[r²SCAN] (011) Al15 As1 Cu16 S16 Se16 surface (C2, #5): surface energy = 0.49 J m-2
[r²SCAN] (10-1) S2 Sc3 Si1 surface (C2/m, #12): surface energy = 0.73 J m-2